Computed values

Ni4PtPd2Mn (#123)
functional: vdW-DF-cx
net magnetic moment μ: 0.82 μ_B/atom

Al4Ir2Mn (#166)
functional: r²SCAN+rVV10
net magnetic moment μ: 0.48 μ_B/atom

Al4Co3Pt (#229)
functional: DFT-HSE06
net magnetic moment μ: 0.45 μ_B/atom

Mn3P (#82), uniaxial [001] strain of -1.6%
functional: DFT-r2SCAN
net magnetic moment μ: 2.33 μ_B/atom

FeCu12In3 (P4/mmm)
functional: HSE12s
remark: doubtful: the run may have ended in a false, metastable or unconverged electronic or spin state
net magnetic moment μ: 0.19 μ_B/atom

Cu6Ni6Ag2Co (#42)
functional: DFT-r2SCAN
net magnetic moment μ: 0.37 μ_B/atom

NiMn2O8 (#147), ↑↑↓ spin order
functional: rev-vdW-DF2
net magnetic moment μ: 0.06 μ_B/atom

AgRhFe (#129)
functional: DFT (LDA)
remark: not the ground state
net magnetic moment μ: 0.86 μ_B/atom